crystal & system & theory & remark & result \\
\hline
am-SiO₂ with a surface OH concentration of 4.1 per nm² & C atom (in a molecule with no bond to the surface; bonded to 3 H and C; one of 2 alike) of intact adsorbed 3-hexyne, coverage 0.69 per nm² & PBEsol ΔSCF on r2SCAN+rVV10 geometries & its lab check passed, but had no case like this; one small patch, and a learned potential made the glass; the surface is metastable, as it has a lower form & C 1s XPS binding energy referred to the vacuum level of the surface before adsorption and calibrated to a single measured peak 290.23 eV \\
bare Cu(111) & C atom (bonded to H, 2 C and Mg; one of 4 alike) of intact adsorbed MgCp2, coverage 1.14 per nm² & r2SCAN ΔSCF on r2SCAN+rVV10 geometries & its lab check passed, but had no case like this; partly dissociated, with a bond stretched by over 18%; at best metastable, as a reacted form is lower & Fermi-referenced C 1s XPS binding energy calibrated to a single measured peak 284.07 eV \\
clean (0001) surface of ruthenium & C atom (in CH3; bonded to 3 H, and to 3 Ru of the surface; one of 2 alike) of reacted InMe3 (split into CH3In (on Ru) and 2 × CH3 (on Ru)), coverage 0.99 per nm² & RPBE ΔSCF on r2SCAN+rVV10 geometries & its lab check passed, but had no case like this; other products may be lower & Fermi-referenced C 1s XPS binding energy calibrated to a single measured peak 284.23 eV \\
clean TiN(100) surface & C atom (bonded to 3 H and O; one of 4 alike) of intact adsorbed Hf(OMe)4, coverage 0.86 per nm² & RPBE ΔSCF on r2SCAN+rVV10 geometries & its lab check passed, but had no case like this & Fermi-referenced C 1s XPS binding energy calibrated to a single measured peak 287.15 eV \\
Mo(110), with half a layer of O in threefold hollows (2×1) & C atom (bonded to 3 H and C) of intact adsorbed acetic acid, coverage 0.89 per nm² & PBEsol ΔSCF on r2SCAN+rVV10 geometries & - & Fermi-referenced C 1s XPS binding energy calibrated to a single measured peak 285.76 eV \\
β-Si₃N₄(0001) termination carrying 6.0 NH₂ + 6.0 NH per nm² & C atom (in C6H18HfN3; bonded to 3 H and N; one of 2 alike) of the adsorbed product of the step N-Hf(NEtMe)3* + NH3 → N-Hf(NH2)(NEtMe)2* + HNEtMe (earlier: Hf(NEtMe)4 binds at N-H and loses NEtMe as HNEtMe), coverage 0.67 per nm² & HSE06 ΔSCF on r2SCAN+rVV10 geometries & its lab check passed, but had no case like this; the product may have lower forms & C 1s XPS binding energy referred to the vacuum level of the surface before adsorption and calibrated to a single measured peak 289.19 eV \\
surface-hydroxylated m-HfO₂(1̄11) (2.3 OH_t and 2.3 OH_br per nm²) & C atom (in C3H8HfN; bonded to 3 H and C) of the adsorbed product of the step O-H* + (O)2Hf(NEtMe)2* → (O)3Hf(NEtMe)* + HNEtMe (earlier: Hf(NEtMe)4 binds at O-H and loses NEtMe as HNEtMe, then the grafted group loses NEtMe as HNEtMe to another O-H), coverage 0.76 per nm² & PBEsol ΔSCF on r2SCAN+rVV10 geometries & its lab check passed, but had no case like this; the product may have lower forms & C 1s XPS binding energy referred to the vacuum level of the surface before adsorption and calibrated to a single measured peak 290.06 eV \\
pristine CoSi₂(111) terminated by a complete Si–Co–Si triple layer & C atom (bonded to H, O and 2 C) of intact adsorbed AlMe2(OiPr), coverage 0.91 per nm² & RPBE ΔSCF on r2SCAN+rVV10 geometries & its lab check passed, but had no case like this; at best metastable, as a reacted form is lower & Fermi-referenced C 1s XPS binding energy calibrated to a single measured peak 286.08 eV \\
bare Ir(111) & C atom (bonded to 3 H and Ga; C-Ga 1.95 Å; one of 2 alike) of intact adsorbed GaMe3, coverage 0.98 per nm² & PBEsol ΔSCF on r2SCAN+rVV10 geometries & its lab check passed, but had no case like this; at best metastable, as a reacted form is lower & Fermi-referenced C 1s XPS binding energy calibrated to a single measured peak 283.49 eV \\
Si(100)-(2×1), with one Cl on each dimer atom & C atom (bonded to H and 2 N) of intact adsorbed imidazole, coverage 0.85 per nm² & r2SCAN ΔSCF on r2SCAN+rVV10 geometries & a bond of the surface opens; less sure, as electrons probably drifted into a level that the hole pulls down & C 1s XPS binding energy referred to the vacuum level of the surface before adsorption and calibrated to a single measured peak 292.69 eV \\
clean C54 TiSi₂(001) surface & C atom (bonded to 3 H and C) of intact adsorbed acetic acid, coverage 0.64 per nm² & PBEsol ΔSCF on r2SCAN+rVV10 geometries & its lab check passed, but had no case like this; the thin slab distorts; the surface is metastable, as it has a lower form & Fermi-referenced C 1s XPS binding energy calibrated to a single measured peak 285.46 eV \\
bare Rh(111) & C atom (bonded to 3 H and N; one of 2 alike) of intact adsorbed SiMe3(NMe2), coverage 1.01 per nm² & r2SCAN ΔSCF on r2SCAN+rVV10 geometries & its lab check passed, but had no case like this & Fermi-referenced C 1s XPS binding energy calibrated to a single measured peak 285.41 eV \\
bare NiSi(010), in the setting Pnma, whose b is the shortest axis & C atom (in CH3; bonded to 3 H, and to Si of the surface) of reacted Pt(MeCp)Me3 (split into C8H13Pt (on Si) and CH3 (on Si)), coverage 0.89 per nm² & PBEsol ΔSCF on r2SCAN+rVV10 geometries & its lab check passed, but had no case like this; the thin slab distorts; the surface is metastable, as it has a lower form; other products may be lower & Fermi-referenced C 1s XPS binding energy calibrated to a single measured peak 283.67 eV \\
am-InGaZnO₄ with a surface OH concentration of 6.9 per nm² & C atom (in C3H8AlO2; bonded to H, O and 2 C) of the adsorbed product of the step O-AlMe(OiPr)* + H2O → O-Al(OH)(OiPr)* + CH4 (earlier: AlMe2(OiPr) monomer binds at O-H and loses Me as CH4), coverage 0.86 per nm² & r2SCAN ΔSCF on r2SCAN+rVV10 geometries & its lab check passed, but had no case like this; one small patch, and a learned potential made the glass; the surface is metastable, as it has a lower form; the product may have lower forms & C 1s XPS binding energy referred to the vacuum level of the surface before adsorption and calibrated to a single measured peak 291.46 eV \\
bare cubic TaN(100), distorted & C atom (in C2H6N; bonded to 3 H and N; one of 2 alike) of reacted SiMe3(NMe2) (split into C3H9Si (on N) and C2H6N (on Ta)), coverage 0.65 per nm² & r2SCAN ΔSCF on r2SCAN+rVV10 geometries & its lab check passed, but had no case like this; the thin slab distorts; the surface is metastable, as it has a lower form; the slab is probably too thin, so it may be 0.4 eV off; other products may be lower & Fermi-referenced C 1s XPS binding energy calibrated to a single measured peak 285.99 eV \\
clean RuAl(110) surface & C atom (in C6H15O3Si; bonded to 2 H, O and C; one of 3 alike) of reacted Si(OEt)4 (split into C6H15O3Si (on Al and Ru) and C2H5O (on Al and Ru)), coverage 1.00 per nm² & PBEsol ΔSCF on r2SCAN+rVV10 geometries & its lab check passed, but had no case like this; other products may be lower & Fermi-referenced C 1s XPS binding energy calibrated to a single measured peak 286.59 eV \\